Computed values

| crystal | space group | system | theory | remark | electron affinity [eV] | measured |
|---|---|---|---|---|---|---|
| rhombohedral Ca₂AsI(112̄0) | R3̄m | 10.8 Å thick film | HISS+SOC | - | 2.33 | - |
| orthorhombic H₂MnOCl₂(100) | Pnma | 8.9 Å thick film | GGA-PBEsol | - | 3.66 | - |
| orthorhombic Ra₂PdO₃(010) | Immm | 8.2 Å thick film | MGGAC | - | 2.22 | - |
| monoclinic LaCO(010) | C2/m | 4.0 Å thick film | HSE06@PBE | - | 0.81 | - |
| monoclinic Fr₂Tl₃I₅(010) | C2/m | 7.6 Å thick film | HSE | - | 1.88 | - |
| Th₂S₂SeH₂ | - | isolated sheet | HSE | - | 4.18 | - |
| monoclinic Bi₂SbGaTe₆ | Pm | isolated sheet, thickness 1 layer | rVV10 | - | 5.07 | - |
| tetragonal Cd₄HgSe₅(100) | I4̄m2 | 8.6 Å thick film | r²SCAN | - | 4.40 | - |
| monoclinic rubidium tin trichloride (RbSnCl₃) | P2₁/m | (001) slab, 7.8 Å thick film | GGA-PBEsol | - | 2.07 | - |
| GaNbO4 | Pnc2 | (010) surface, 4.7 Å film | GGA-PBEsol | - | 5.27 | - |
| monoclinic Mo₃S₃SeTe₂ | Cm | isolated sheet, thickness 1 layer | DFT-LDA | doubtful | 3.75 | - |
| monoclinic AgTl₃Te₂(010) | P2₁/c | 11.1 Å thick film | GGA-PBEsol | - | 3.80 | - |
| Na2CN2 | C2/m | (010) surface, 19.8 Å film | HISS | - | 1.03 | - |
| HfZrSn₂S₈ | - | film, in (100) orientation,, thickness ≈ 12 Å, Te substituted for the outermost S | r²SCAN | - | 5.26 | - |
| SnZnS₂ | - | zinc-site indium (In_Zn) in a sheet, 1/8 substitution | HSE | doubtful | 4.44 | - |
| trigonal CaTlSbCl₆(112̄0) | P312 | 7.0 Å thick film | mBEEF | - | 3.71 | - |
| tetragonal In₂Ga₃As₄Sb(100) | I4̄m2 | 8.4 Å thick film | GGA-PBEsol | - | 3.98 | - |
| Li2BaSiTe4 | I-42m | (100) surface, 11.2 Å film | GGA-PBEsol | - | 4.28 | - |
| KHg2AlS4 | I222 | (001) surface, 12.7 Å film | r2SCAN+D3(BJ)-ATM | - | 4.11 | - |
| InVO4 | - | (001) film, about 7 Å thick | r²SCAN | - | 4.78 | - |
| trigonal HgZn₂S₂Se(112̄0) | P3m1 | 6.0 Å thick film | GGA-PBEsol | - | 4.16 | - |
| zincblende beryllia(110) | - | 5.4 Å thick film | rMGGAC | - | 0.98 | BeO (P63mc): electron affinity 1.5 eV |
| hexagonal Ga₂AlSb₃(101̄0) | P6₃mc | 7.5 Å thick film | TM | - | 4.00 | - |
| SrZn2F6 | C2/m | (010) surface, 6.0 Å film | GGA-PBEsol | - | 2.69 | - |